pristine Cu(111), (1-ethyl-1,4-cyclohexadiene)(ethylbenzene)ruthenium adsorbed on a full inhibitor layer of aniline (bound by aniline → C6H6N* + ½ H2; 5.4 per nm²), 1.48 nm² cell by r2SCAN+rVV10 -> shortest distance from the molecule's H to an inhibitor's H 2.15 Å, height of the precursor's Ru above the undisturbed layer's top heavy atom 4.1 Å, net Bader charge of the adsorbed molecule 0.02 e